First-principles data

HSE06 gives Ni3Al (I4/mmm) a speed of sound (longitudinal, polycrystalline) of 6.086 km s⁻¹, a speed of sound (shear waves, polycrystal) of 2.977 km s⁻¹ and a θD from elastic constants of 447.7 K. Measurements on Ni3Al (Pm-3m) find a Debye temperature of 438 K (from elastic constants, Leibfried method).

PBEsol predicts that MnFe5Ni6 (Cmmm, #65) has a speed of sound (longitudinal, polycrystalline) of 6.081 km s⁻¹, a speed of sound (shear waves, polycrystal) of 3.364 km s⁻¹ and a θD from elastic constants of 504.7 K.

PBEsol gives WN (P63mc) a speed of sound (longitudinal, polycrystalline) of 5.452 km s⁻¹, a speed of sound (shear waves, polycrystal) of 2.313 km s⁻¹ and a θD from elastic constants of 344.4 K.

PET-OMat-S (machine-learned potential) predicts that ErNiSb (F-43m, #216) (fixed ErNiBi cell) has a speed of sound (longitudinal, polycrystalline) of 4.024 km s⁻¹, a speed of sound (shear waves, polycrystal) of 2.457 km s⁻¹ and a θD from elastic constants of 287.0 K.

PBEsol predicts that CoRhAs2 (P-3m1, #164) has a speed of sound (longitudinal, polycrystalline) of 5.592 km s⁻¹, a speed of sound (shear waves, polycrystal) of 2.836 km s⁻¹ and a θD from elastic constants of 388.4 K.

r²SCAN gives CaCrRh2 (P4/mmm, #123) a speed of sound (longitudinal, polycrystalline) of 4.856 km s⁻¹, a speed of sound (shear waves, polycrystal) of 2.488 km s⁻¹ and a θD from elastic constants of 326.3 K.

SevenNet-l3i5 (machine-learned potential) gives Sr2UMnO6 (Fm-3m, #225) a speed of sound (longitudinal, polycrystalline) of 4.942 km s⁻¹, a speed of sound (shear waves, polycrystal) of 2.526 km s⁻¹ and a θD from elastic constants of 343.1 K.

r²SCAN predicts that Ca2CoNi3 (C2/m, #12) (fixed Ca2CoPt3 cell) has a speed of sound (longitudinal, polycrystalline) of 3.658 km s⁻¹, a speed of sound (shear waves, polycrystal) of 1.838 km s⁻¹ and a θD from elastic constants of 234.1 K.

r²SCAN predicts that FeCo3Ni2 (Cmmm) has a speed of sound (longitudinal, polycrystalline) of 6.015 km s⁻¹, a speed of sound (shear waves, polycrystal) of 3.121 km s⁻¹ and a θD from elastic constants of 469.3 K.

PBEsol predicts that Au2ZnSiS3Se (Cm, #8) (remark: doubtful: it relaxed to a cell whose proportions differ from the given one's by over 8%) has a speed of sound (longitudinal, polycrystalline) of 3.049 km s⁻¹, a speed of sound (shear waves, polycrystal) of 1.554 km s⁻¹ and a θD from elastic constants of 188.1 K.

MACE-MPA-0 (machine-learned potential) gives RhLi7 (Fm-3m, #225) a speed of sound (longitudinal, polycrystalline) of 4.505 km s⁻¹, a speed of sound (shear waves, polycrystal) of 2.192 km s⁻¹ and a θD from elastic constants of 292.1 K.

PET-MAD-S 1.6 (machine-learned potential) predicts that Ba2WAlO6 (Fm-3m, #225) has a speed of sound (longitudinal, polycrystalline) of 6.402 km s⁻¹, a speed of sound (shear waves, polycrystal) of 3.685 km s⁻¹ and a θD from elastic constants of 526.4 K.